| Formula | Case | Method | Remark | Result |
|---|---|---|---|---|
| CH₃C(CH)O* + O* → CH₃C(C)O* + OH* on Mo(321) | - | rev-vdW-DF2 | not checked against measurements | reaction energy for separately adsorbed reactants and products 0.04 eV |
| O₂* → 2 O* on acac-precovered Ru(0001) (2.5 acac/nm²) | 1.59 nm² cell, acac: acetylacetonate | optB88-vdW//rev-vdW-DF2 | not checked against measurements; an adsorbed state may be short-lived | reaction energy for separately adsorbed reactants and products -3.52 eV |
| amorphous AlN | reaction Al-N + NH3 → Al-NH2 + H-N of one molecule with one Al-N bond, at one 2.06 Å bond picked as typical, with the attacked Al bonded to 4 N, and the leaving N to 5 Al at angles of 90°, 96°, 110° and 154° to the bond | r²SCAN on r²SCAN+rVV10 geometries | the same calculation in r2SCAN+rVV10 missed its lab check on reaction energies; a learned potential made the glass; other bonds change too; the search is unsure in glasses with a metal; the molecule falls apart with no barrier; includes a lasting rearrangement of the glass | ΔE_rxn (vs. free molecule + empty glass, negative = favourable) 3.28 eV |
| methylated amorphous SiO2 (a model of SiOCH), with 2.8 Si-CH3 and 1.4 OH per nm² | reaction O-H* + TaCl5 → O-TaCl4* + HCl, 1.45 nm² cell | rev-vdW-DF2//r²SCAN+rVV10 | not checked against measurements; one patch of a glass that a learned potential made; the slab may have a lower form | reaction energy from the separated reactants to the adsorbed products -0.47 eV; reaction energy from the separated reactants to the separated products -0.32 eV; reaction energy for desorption of the gaseous product 0.15 eV |
| the reaction AlH2I* → AlH2* + I* on Al-terminated θ-CuAl2(001) | - | RPBE//rev-vdW-DF2 | this method puts whole depositions too far uphill | reaction energy for separately adsorbed reactants and products -0.02 eV |
| amorphous HfO₂ with 6.7 OH/nm² | reaction O-H* + Hf(OtBu)4 → O-Hf(OtBu)3* + tBuOH (Hf(OtBu)4 = tetrakis(tert-butoxo)hafnium) at a full inhibitor layer of butylphosphonic acid (bound by BuPO3H2 + OH* → PC4H10O3* + H2O; 3.3 per nm²), less one molecule per cell,, 1.19 nm² cell | ωB97M-V//r²SCAN+rVV10 | not checked against measurements; a surface atom is drawn up, over an unknown barrier; one patch of a glass that a learned potential made | reaction energy from the separated reactants to the adsorbed products -0.96 eV |
| C₂H₂* + O* → CHC* + OH* on Ir(211) | - | rev-vdW-DF2 | not checked against measurements | reaction energy for separately adsorbed reactants and products -0.07 eV |
| CCCCC* fragmentation step giving CCC* + C2* on an IrAl(110) slab with an Al/Ir mixed termination | - | RPBE//rev-vdW-DF2 | not checked against measurements | reaction energy for separately adsorbed reactants and products -0.07 eV |
| N₂H₄* dissociation to 2 NH₂* on the N/Ti termination of TiN(100) | - | RPBE//rev-vdW-DF2 | not checked against measurements | reaction energy for separately adsorbed reactants and products -1.76 eV |
| amorphous WO₃ with an OH density of 4.1 nm⁻², as a model of native W oxide | reaction O-[C5H13O2Si]* + Hf(NMe2)4 → O-Hf(NMe2)3* + [C5H13O2Si]NMe2 (Hf(NMe2)4 = tetrakis(dimethylamido)hafnium) at a full inhibitor layer of trimethoxy(propyl)silane (bound by Si(nPr)(OMe)3 + H* → SiC5H13O2* + CH4O; 2.0 per nm²), less one molecule per cell,, 1.46 nm² cell | r²SCAN+rVV10 | not checked against measurements; one patch of a glass that a learned potential made; the separated products may be too high | reaction energy from the separated reactants to the separated products -0.47 eV |
| clean GaSb(110) | reaction Zn (adatom) + Ga (top layer) → Zn (top layer) + Ga (adatom) (an adatom's exchange into the top layer), 1.58 nm² cell | RPBE//r²SCAN+rVV10 | not checked against measurements | reaction energy (ΔE_rxn) 0.19 eV |
| bare tungsten(110) | reaction Hf(MeCp)2Me(OMe) → Hf(MeCp)2(OMe)* + Me* (Hf(MeCp)2Me(OMe) = methoxo(methyl)bis(methylcyclopentadienyl)hafnium) at a full inhibitor layer of acetylacetone (enol) (bound by Hacac → C5H7O2* + ½ H2; 2.7 per nm²), 1.48 nm² cell | optB88-vdW//r²SCAN+rVV10 | not checked against measurements; the inhibitors move aside, over an unknown barrier | reaction energy from the separated reactants to the adsorbed products 0.76 eV |
| loss of one H atom from adsorbed CNC(CH3)NC to the Rh(111) surface, leaving CNC(CH2)NC* and H* | - | RPBE//rev-vdW-DF2 | not checked against measurements | reaction energy for separately adsorbed reactants and products 0.88 eV |
| release of N,N'-dimethylacetamidinate from adsorbed Al(Me-amd)Cl₂ as Me-amd*, leaving AlCl₂*, on Al/Sc-terminated Al₃Sc(111) | Me-amd: N,N'-dimethylacetamidinate | r²SCAN+rVV10//rev-vdW-DF2 | this method puts whole depositions too far uphill; a pose with a barely broken bond is lower | reaction energy for separately adsorbed reactants and products -0.12 eV |
| amorphous Ta2O5 with 4.7 OH per nm², carrying the product of O-H* + Ru(dmbd)(CO)3 → O-Ru(CO)3(dmbd·H)* | reaction Ru(CO)3(dmbd·H)* + H2 → RuH(CO)3* + dmbd·H2, 1.27 nm² cell | rev-vdW-DF2//r²SCAN+rVV10 | not checked against measurements; one patch of a glass that a learned potential made; the precursor's own reaction is doubtful; the slab has a lower form | reaction energy from the separated reactants to the adsorbed products 0.05 eV; reaction energy from the separated reactants to the separated products 0.80 eV; overall reaction energy, separated reactants to separated products (annealed surface) 0.47 eV; reaction energy for desorption of the gaseous product 0.75 eV |
| otherwise H-covered Si(001)-2×1, with its top two layers of Ge | reaction Cl* + H* → HCl(g) (recombinative desorption) at the two atoms of one dimer (Ge-Cl and Ge-H), 2.36 nm² cell | r²SCAN+rVV10 | not checked against measurements | reaction energy ΔEr to the isolated products 2.13 eV; surface reaction energy excluding product desorption 1.81 eV; energy cost of desorbing the gaseous product from the surface 0.32 eV |
| surface reaction BHN(C(CH₃)(NCH(CH₃)₂))(CH(CH₃)₂)(ads) → BN(C(CH₃)(NCH(CH₃)₂))(CH(CH₃)₂)(ads) + H(ads) on Cu(111) | - | r²SCAN+rVV10//rev-vdW-DF2 | not checked against measurements | reaction energy for separately adsorbed reactants and products -0.09 eV |